Computed values

At the r²SCAN ΔSCF on r²SCAN+rVV10 geometries level, an F atom (in F4Mo; bonded to Mo, and to Si of the surface) of reacted MoF6 (split into F3Mo (on N) and 3 × F (on Si)) on β-Si3N4 (0001) surface without adsorbates (coverage 0.67 per nm²) (remark: not checked against measurements; the surface is metastable, as it has a lower form; other products may be lower) shows a F 1s binding energy minus that of F bonded to Mo in gaseous MoF6 of -0.49 eV, an initial-state term of ΔEB(F 1s) relative to F attached to Mo in MoF6 gas of 0.15 eV and a final-state contribution to the F 1s core-level shift relative to F bonded to Mo in gas-phase MoF6 of -0.64 eV.